| compound | symmetry | system | theory | average volume per atom [Å^3/atom] |
|---|---|---|---|---|
| CSe2 | Cmce | under an applied pressure of 4.5 GPa | rVV10 | 22.2 |